compound, space group, case, functional, remark, result
SnAlMg2, I4/mmm, -, WC, -, computed energy gap 0.0 eV
SnCa8GeP2, I4/mmm, 2 GPa, PBEsol, -, electronic density of states near the Fermi level (within about 0.4 eV) 0.382 states/eV per atom
LaY2Cu, P4mm, -, HSE12s, doubtful, mean Fermi velocity ⟨vF⟩ 2.472 10⁵ m/s
Ag2MgGeS4, I-4, lattice fixed to that of MgAg2SnS4, PBEsol, without LO-TO splitting, maximum zone-center phonon frequency (no LO-TO splitting) 337 cm^-1